- Co_3 cluster on NH2/H-terminated Si(100)-(2×1) (one NH2 and one H per dimer, all NH2 on the same side of the dimer row), energetically lowest form found, including reactive binding to the surface: rev-vdW-DF2 (remark: the same calculation in r2SCAN+rVV10 missed its lab check; may include a change of the surface itself; an atom lies within the surface; it reacts with the surface, and a lower structure may well be missing) energy per atom relative to the bulk metal 0.91 eV, binding energy per atom against free atoms (positive if bound) 4.26 eV
- cubic C [Fd-3m], Pt(C) defect, q = -1, 3 unpaired spins, without phonon-carrier scattering: HSE06 (partly with r²SCAN force constants) + T-matrix and Boltzmann transport (remark: the same calculation in r2SCAN missed its lab check on dopants that give free carriers; leaves out scattering by the defect's spin or reorientation; from a small supercell, whose images affect the defect strongly) lattice thermal conductivity at 300 K (1e17 defects/cm³) 2570 W/(m K), lattice thermal conductivity at 300 K (1e18 defects/cm³) 2380 W/(m K), lattice thermal conductivity at 300 K (1e19 defects/cm³) 1570 W/(m K), lattice thermal conductivity at 300 K (1e20 defects/cm³) 475 W/(m K)
- zinc-blende CdTe [F-43m], Pt on Cd's site: DD-RSH-CAM emission width at 300 K (hole capture at charge -1) 0.20 eV
- cubic GaSb [F-43m], interstitial-type Frank partial dislocation, partial with b = 1/3⟨111⟩ bounding a (111) stacking fault, ξ ∥ ⟨110⟩, lowest-energy core of those found, dipole supercell with cores 22 Å apart: r²SCAN (remark: not checked against measurements; the cell has little or no gap, so it may not be converged) smallest bond angle (at the Sb core) 71 degrees, largest bond angle (at the Sb core) 146 degrees
- amorphous InGaZnO4 with a low mass density of 4.75 g cm⁻³, O atom (bonded to 2 In and 1 Ga; 3.80 Å from the defect) at interstitial H (charge -1; as a hydroxyl; nearest metals Zn at 2.3 Å, Ga at 2.3 Å, In at 2.6 Å, In at 2.8 Å and In at 2.8 Å): HSE06 on r²SCAN geometries (remark: such values missed their lab check; a learned potential made the glass; it may ionize in a larger cell; metals trap two of the electrons, and in HSE06 such forms are almost never as stable as charge +1; includes a lasting rearrangement of the glass) quadrupole coupling C_Q of ¹⁷O 4.88 MHz
- amorphous Ga2O3, O atom (bonded to 3 Ga; 2.24 Å from the defect) at an O vacancy holding one H (charge +1; as H on metal; the missing O was bonded to 4 Ga; nearest metals Ga at 1.8 Å, Ga at 2.1 Å, Ga at 2.2 Å, Ga at 2.3 Å and Ga at 3.4 Å): r²SCAN (remark: such values missed their lab check; a learned potential made the glass) quadrupole coupling C_Q of ¹⁷O 5.57 MHz, field-gradient asymmetry η 0.70
- alpha-quartz SiO2 [P3221], C(Si)–Sn(Si) pair, charge +1, spin 1/2, about C1 symmetry, nucleus: Si with 4 O at 1.61 to 1.62 Å, 4.22 Å from the atom with the most spin: r²SCAN on HSE06 geometries net spin on the atom (in its Voronoi cell) 0.000 electrons
- beta-Si3N4 [P63/m], N(Si) defect, net spin moment: 1 μB for charge 0, 0 μB for charge -1, metastable defect configuration for charge -1: HISS + one-dimensional multiphonon theory with HSE06 coupling (remark: from an extrapolated curve; other routes probably dominate; depends on where the coupling is taken; such values missed their lab check badly, and real capture can be far faster) direct multiphonon capture cross-section at 300 K (hole capture at charge -1) 1.6e-21 cm²